DFT results

Crystal & Functional & Remark & Electron barrier [eV] & Hole barrier [eV] \\
\hline
V3Pd on InAs(001) & r2SCAN with HSE06 band edges & this method failed its lab check & -0.30 & 0.55 \\